First-principles data

Formula, Space group, Theory, Result
Br6Cs2GeSn, "Fm-3m, no. 225", r2SCAN+rVV10, energy offset between the first and second valence bands 2.65 eV
zirconium (Zr), "P6_3/mmc, no. 194", r2SCAN meta-GGA, width of the hyperbolic region 0.00 eV; interband ε2 averaged over 800–2500 nm 48
copper pyrovanadate (Cu2V2O7), "C2/m, no. 12", r2SCAN meta-GGA, elastic modulus c46 16.6 GPa
BaIn2Se2Te2, "Cccm, no. 66", r2SCAN+rVV10, ⟨V_Bader⟩(Ba) 28.6 Å3; ⟨V_Bader⟩(In) 21.4 Å3; ⟨V_Bader⟩(Te) 44.5 Å3; ⟨V_Bader⟩(Se) 38.1 Å3